First-principles data

CdSn2O3 (space group P2_1/m, No. 11) | PBEsol | mean Cd-site bond distance (CN = 4) 2.252 Å